Calculated properties

amorphous HfO2 with 6.7 OH per nm², N atom (in C9H17N2Zr; bonded to 2 C and Zr, and to Hf of the surface) of the adsorbed product of the step O-H* + ZrCp(NMe2)3 → O-Zr(C5H5)(NMe2)2* + HNMe2, coverage 0.84 per nm² | r2SCAN ΔSCF on r2SCAN+rVV10 geometries (remark: its lab check passed, but had no case like this; one small patch, and a learned potential made the glass; the product may have lower forms) | N 1s BE (vs. E_vac of the adsorbate-free surface, one-point calibration to experiment): 402.29 eV
α-cristobalite SiO2(101) surface with 4.9 F atoms per nm², N atom (bonded to 2 C and Zr, and to Si of the surface) of intact adsorbed Zr(NMe2)4, adsorbate coverage of 0.61 per nm² | HSE06 ΔSCF on r2SCAN+rVV10 geometries (remark: its lab check passed, but had no case like this; at best metastable, as a reacted form is lower) | N 1s BE (vs. E_vac of the adsorbate-free surface, one-point calibration to experiment): 405.38 eV
clean Cu(100), N atom (in C2H6N; bonded to 2 C, and to 2 Cu of the surface) of reacted Sn(NMe2)4 (split into C6H18N3Sn (on Cu) and C2H6N (on Cu)), adsorbate coverage of 0.99 per nm² | PBEsol ΔSCF on r2SCAN+rVV10 geometries (remark: its lab check passed, but had no case like this; other products may be lower) | N 1s core-level binding energy relative to EF (calibrated against one experimental peak): 397.90 eV
bare InAs(110) surface, N atom (in H3N2; bonded to 2 H and N, and to In of the surface) of the adsorbed product of the step N2H4 → NHNH2* + H* (N2H4 dissociates at a bond to H), adsorbate coverage of 0.64 per nm² | HSE06 ΔSCF on r2SCAN+rVV10 geometries (remark: its lab check passed, but had no case like this; the product may have lower forms) | N 1s BE (vs. E_vac of the adsorbate-free surface, one-point calibration to experiment): 404.74 eV
Si(100)-(2×1) with one OH and one H coadsorbed on each dimer in a non-alternating arrangement along the row, N atom (in a molecule with no bond to the surface; bonded to 2 C and Hf; one of 3 alike) of intact adsorbed HfCp(NMe2)3, adsorbate coverage of 0.85 per nm² | r2SCAN ΔSCF on r2SCAN+rVV10 geometries (remark: its lab check passed, but had no case like this; the surface is metastable, as it has a lower form) | N 1s BE (vs. E_vac of the adsorbate-free surface, one-point calibration to experiment): 402.94 eV
non-crystalline Al2O3 carrying 7.2 fluorine atoms per nm² of surface, N atom (bonded to 2 C and Si, and to Al of the surface; N-C 1.50 Å, N-Si 1.82 Å, N-surface Al 2.10 Å) of intact adsorbed SiMe2(NMe2)2, adsorbate coverage of 0.90 per nm² | HSE06 ΔSCF on r2SCAN+rVV10 geometries (remark: its lab check passed, but had no case like this; one small patch, and a learned potential made the glass; the surface is metastable, as it has a lower form) | N 1s BE (vs. E_vac of the adsorbate-free surface, one-point calibration to experiment): 406.71 eV
pristine β-Si3N4(10-10), N atom (bonded to H and 2 C, and to Si of the surface) of intact adsorbed HNMe2, adsorbate coverage of 0.76 per nm² | r2SCAN ΔSCF on r2SCAN+rVV10 geometries (remark: its lab check passed, but had no case like this; a bond of the surface opens) | N 1s BE (vs. E_vac of the adsorbate-free surface, one-point calibration to experiment): 408.04 eV | ΔBE(N 1s) vs. the substrate peak: 4.53 eV | initial-state contribution to the N 1s core-level shift relative to the substrate peak: 3.58 eV | final-state component of the N 1s CLS (referenced to the substrate line): 0.95 eV
NH-terminated TiN(111) (1 ML of NH on the sites of the next N layer), surface N atom (bonded to H and 3 Ti, and to Zr of the adsorbate; 0.1 Å above the adsorbate-free surface's top heavy atom; one of 2 alike) beside the adsorbed product of the step N-H* + Zr(NMe2)4 → N-Zr(NMe2)3* + HNMe2, adsorbate coverage of 1.08 per nm² | r2SCAN ΔSCF on r2SCAN+rVV10 geometries (remark: its lab check passed, but had no case like this; an idealized termination; the product may have lower forms) | N 1s core-level binding energy relative to EF (calibrated against one experimental peak): 396.90 eV | ΔBE(N 1s) vs. the substrate peak: -0.32 eV | initial-state contribution to the N 1s core-level shift relative to the substrate peak: -0.82 eV | final-state component of the N 1s CLS (referenced to the substrate line): 0.50 eV
bare GaN(10-10) surface, surface N atom (bonded to 3 Ga, and to O of the adsorbate; 0.1 Å below the adsorbate-free surface's top heavy atom) beside reacted RuO4 (split into O3Ru (on Ga and N) and O (on Ga)), adsorbate coverage of 1.01 per nm² | PBEsol ΔSCF on r2SCAN+rVV10 geometries (remark: its lab check passed, but had no case like this; other products may be lower; less sure, as electrons probably drifted into a level that the hole pulls down) | N 1s BE (vs. E_vac of the adsorbate-free surface, one-point calibration to experiment): 403.75 eV | ΔBE(N 1s) vs. the substrate peak: 1.67 eV
TiN(111)/o-Hf0.5Zr0.5O2/TiN(111) capacitor, N atom (bonded to 6 Ti at 2.06 to 2.13 Å; 3.0 Å from the defect's centre; 1.2 Å into the electrode from the electrode's outer plane that the polarization points towards) at O on N's site (1.2 Å into the electrode from the electrode's outer plane that the polarization points towards) in a stack | LAK ΔSCF on r2SCAN geometries (remark: atoms' shifts narrowly missed their lab check; one small model of the interface; the stack's own moments are left out) | Fermi-level-referenced N 1s binding energy (calibrated with one measured line): 397.55 eV | shift in the nitrogen 1s binding energy from its average in the interior of the electrode in the structure without the defect: 0.57 eV